First-principles data

At the HSE06+D3 level, Hf2PtSe3Te3 (Cm) shows a lattice constant a of 14.64 Å, a lattice constant b of 3.848 Å, a lattice constant c of 8.912 Å, a density of 8.137 g/cm³, a mean distance to the nearest neighbour of 2.634 Å and a β of the conventional cell of 107.7 °.
According to HSE, a neutral B-on-Rh antisite in B1 Rh6 Ti2 (#225) (36 atoms per supercell) has a density of states within about 0.4 eV of the Fermi level of 0.369 states/eV per atom.
At the r²SCAN level, Au1 Cu6 In1 (#187) shows a density of states within about 0.4 eV of the Fermi level of 0.257 states/eV per atom.
At the r²SCAN level, a neutral Ga vacancy (site 2 of 4) in Ga4Al4As7Sb (Cm) (32-atom cell, from the pure elements) shows a defect formation energy of 3.07 eV.
At the SOGGA level, Au1 O4 Se1 (#82) (remark: doubtful: the average over energy may be far from the value at the Fermi level itself, and can even change the other way) shows a density of states within about 0.4 eV of the Fermi level of 0.462 states/eV per atom.
According to HSE, an Ag substitutional on Ir in Ir1 Nb3 (#223) (site fraction 1/8) has a density of states within about 0.4 eV of the Fermi level of 0.584 states/eV per atom.
According to GGA-PBEsol, a sheet of W2ReMoS6Se2 has an energy of formation of -0.72 eV per atom.
At the r²SCAN level, an In substitutional on Os in Cs2 K2 O4 Os1 (#12) (site fraction 1/4) shows a lattice constant a of 9.351 Å, a lattice constant b of 6.512 Å, a lattice constant c of 6.799 Å, a mean distance from the doped site to its 4 nearest neighbours of 2.111 Å and a change in volume per atom of 1.772 %.
According to r²SCAN, a Zr substitutional on Cr in C15 TaCr$_{2}$ (site fraction 1/16) has a lattice constant a of 6.965 Å, a mean distance from the doped site to its 6 nearest neighbours of 2.575 Å and a change in volume per atom of 3.130 %.
At the DFT-LDA level, Ir3 Sc2 Y1(110) (#123) (film thickness 6.8 Å) shows a work function of 4.35 eV.
At the TM level, a 2D sheet of In2 S1 Se2 (#12) (2-layer stack) shows an ionization potential of 6.19 eV.
At the r2SCAN+D3(BJ) level, a sheet of Ni5AlSe2 (I4/mmm) (1 layer) shows a density of states within about 0.2 eV of the Fermi level of 0.437 states/eV per atom.